{"formula": "initially adsorbate-free p(2×2) asymmetric-dimer Si(100) slab with F added at an areal density of 13.5 nm⁻²", "case": "one impact of a neutral 25 eV Ar atom, incident along the normal, on a line that passes 1.99 Å from F 0.9 Å above the top and 1.23 Å from F 0.2 Å below the top, slab at 0 K", "xc": "r2SCAN", "remark": "not checked against measurements; one trajectory, not a mean", "permanent energy change of the relaxed substrate and any sputtered or scattered species at rest, referenced to the unbombarded substrate and free projectile [eV]": 4.21}
{"formula": "clean m-HfO2(-111)", "case": "one impact of a neutral 50 eV Ar atom, incident along the normal, aimed at a point 0.1 Å from the middle of the widest gap between the top atoms, on a line that passes 0.30 Å from O 2.0 Å below the top and 1.78 Å from Hf 1.5 Å below the top, slab at 0 K", "xc": "r2SCAN+rVV10 on r2SCAN geometries", "remark": "not checked against measurements; one trajectory, not a mean", "lasting energy change (of the relaxed slab holding the Ar and whatever left it, at rest, over the untouched slab and the free projectile) [eV]": 8.18}